{"compound": "CrPd6Zn", "space_group": "Pmmm, orthorhombic", "system": "Pt_{Pd} (next to 2 Cr, 8 Pd and 2 Zn), sublattice concentration 1/24", "method": "MACE-MPA-0 (machine-learned potential)", "energy of substitution [eV]": -0.20}
{"compound": "B1 magnesium selenide", "system": "Te_{Se}, sublattice concentration 1/27", "method": "r2SCAN meta-GGA", "energy of substitution [eV]": 1.25}
{"compound": "YSc4In3N8", "space_group": "C2/m", "system": "P substituting for N (next to 2 In, 2 Sc and 2 Y), 1 in 16", "method": "HSE06 hybrid DFT", "remark": "doubtful: the cell isn't fully relaxed", "energy of substitution [eV]": 2.84}
{"compound": "MgRhZn", "space_group": "I4mm, tetragonal", "system": "Li_{Mg}, sublattice concentration 1/9", "method": "PET-MAD-S 1.6 (machine-learned potential)", "energy of substitution [eV]": 0.38}